Sr2Ni3RhSb4 [P-4m2] by r²SCAN => bulk resistivity times mean free path along the axis where the product is largest 47.9 ×10⁻¹⁶ Ω m²
Co₄Fe₃V₂ [#12] by r²SCAN => bulk resistivity times mean free path along the axis where the product is largest 14.3 ×10⁻¹⁶ Ω m², spin polarisation of the current -2 %
Zn₄CuRh [#63] by r²SCAN => bulk resistivity times mean free path along the axis where the product is largest 12.6 ×10⁻¹⁶ Ω m²
TaWTe4 [Pmn21] by r2SCAN+rVV10 => bulk resistivity times mean free path along the axis where the product is largest 100 ×10⁻¹⁶ Ω m²
In₂Pd₄LaCa [#187] by r²SCAN => bulk resistivity times mean free path along the axis where the product is largest 20.3 ×10⁻¹⁶ Ω m²
Ga₂ZnSc [#123] by r²SCAN => bulk resistivity times mean free path along the axis where the product is largest 13.9 ×10⁻¹⁶ Ω m²
AlAg₅ [#10] by r²SCAN => bulk resistivity times mean free path along the axis where the product is largest 11.6 ×10⁻¹⁶ Ω m²
YLa₂ [#164] by r²SCAN => bulk resistivity times mean free path along the axis where the product is largest 20.7 ×10⁻¹⁶ Ω m², spin polarisation of the current 1 %
Rh₂MnCa₂ [#15] by r²SCAN => bulk resistivity times mean free path along the axis where the product is largest 66.2 ×10⁻¹⁶ Ω m²
AlPd₂Ca₆ [#71] by r²SCAN => bulk resistivity times mean free path along the axis where the product is largest 55.8 ×10⁻¹⁶ Ω m², spin polarisation of the current -15 %
Sn₄AuAg₂ [#12] by r²SCAN => bulk resistivity times mean free path along the axis where the product is largest 14.9 ×10⁻¹⁶ Ω m²
TiNb3Ru4 [P4/mmm] by r²SCAN => bulk resistivity times mean free path along the axis where the product is largest 22.2 ×10⁻¹⁶ Ω m²
AuBaSb [#109] by r2SCAN+rVV10 => bulk resistivity times mean free path along the axis where the product is largest 727 ×10⁻¹⁶ Ω m²
Au₄PtBa₈ [#166] by r²SCAN => bulk resistivity times mean free path along the axis where the product is largest 60.5 ×10⁻¹⁶ Ω m²
Al₃Ni₂CoHf₃ [#189] by r²SCAN => bulk resistivity times mean free path along the axis where the product is largest 43.9 ×10⁻¹⁶ Ω m²
GaPt₂La [#62] by r²SCAN => bulk resistivity times mean free path along the axis where the product is largest 37.6 ×10⁻¹⁶ Ω m²
Bi₃Sn₄ [#166] by r2SCAN+rVV10 => bulk resistivity times mean free path along the axis where the product is largest 16.8 ×10⁻¹⁶ Ω m²
TiMn₃Mg₂S₈ [#12] by r²SCAN => bulk resistivity times mean free path along the axis where the product is largest 112 ×10⁻¹⁶ Ω m², spin polarisation of the current -4 %
LaEuPt2Ge4 [Amm2] by r²SCAN => bulk resistivity times mean free path along the axis where the product is largest 43.4 ×10⁻¹⁶ Ω m²
CuMgGe [#139] by r²SCAN => bulk resistivity times mean free path along the axis where the product is largest 20.7 ×10⁻¹⁶ Ω m²
Ga₄AgPd₃Sr₂ [#115] by r²SCAN => bulk resistivity times mean free path along the axis where the product is largest 22.9 ×10⁻¹⁶ Ω m²
Au₂Y₃Si₄ [#12] by r²SCAN => bulk resistivity times mean free path along the axis where the product is largest 27.5 ×10⁻¹⁶ Ω m²
Al₂NiMg [#62] by r²SCAN => bulk resistivity times mean free path along the axis where the product is largest 40.2 ×10⁻¹⁶ Ω m²
Sn₂Au₃Ca₃ [#63] by r²SCAN => bulk resistivity times mean free path along the axis where the product is largest 36.1 ×10⁻¹⁶ Ω m²
Y3Pd3Ga2 [Cmcm] by r²SCAN => bulk resistivity times mean free path along the axis where the product is largest 27.1 ×10⁻¹⁶ Ω m²
Pt₂YSr [#31] by r²SCAN => bulk resistivity times mean free path along the axis where the product is largest 29.4 ×10⁻¹⁶ Ω m²
IrLaC₂ [#38] by r²SCAN => bulk resistivity times mean free path along the axis where the product is largest 61.8 ×10⁻¹⁶ Ω m²
MnNi6Pt5 [Cmmm] by r²SCAN => bulk resistivity times mean free path along the axis where the product is largest 10.2 ×10⁻¹⁶ Ω m², spin polarisation of the current 53 %
SnGa₁₁Ag [#12] by r²SCAN => bulk resistivity times mean free path along the axis where the product is largest 12.8 ×10⁻¹⁶ Ω m²
MoWNb₃ [#12] by r²SCAN => bulk resistivity times mean free path along the axis where the product is largest 8.62 ×10⁻¹⁶ Ω m²
ZnMgY [#62] by r²SCAN => bulk resistivity times mean free path along the axis where the product is largest 21.0 ×10⁻¹⁶ Ω m²
CaZr4Pd5 [P4/mmm] by r²SCAN => bulk resistivity times mean free path along the axis where the product is largest 53.3 ×10⁻¹⁶ Ω m²